First-principles data

r2SCAN+rVV10 predicts that monoclinic TlGaSe2 (C2/c) has a bulk elastic modulus of 33 GPa.

r2SCANh gives La₄Y₂O₉ (C2/m, No. 12) a theoretical min. direct gap of 4.97 eV, a theoretical E_gap with SO coupling of 4.73 eV, a theoretical density of 6.13 g/cc and an energy relative to competing phases of 20 meV atom⁻¹.

r2SCAN+DMFT at 600 K predicts that RuReO₄ (Pnc2, No. 30) (double counting: following, bands: r2scan, kelvin: 600) has a magnetic-ion contribution to the states at the poorer edge of the DMFT gap (0 if there is no gap or a wide band sets it) of 0.00 %.

r2SCAN gives ZnBeSe₂ (I4̄2d, No. 122) a shear modulus of 41 GPa and an elastic modulus of 104 GPa.

PBEsol gives the (011) surface of Ti3BO (Cmcm) a surface formation energy of 2.30 J/m².

r2SCAN gives La₄Mn₃CuSi₄B₁₂ (C222, No. 21) a volume of 13.5 Å³/atom.

r2SCAN gives NbSiO₄ (P1, No. 1) a formation energy of -2.85 eV per atom.

r2SCAN+rVV10 gives CuCF₆ (P2₁, No. 4) a theoretical density of 3.34 g/cc, an energy relative to competing phases of 11 meV atom⁻¹ and a cohesive energy of 4.10 eV per atom.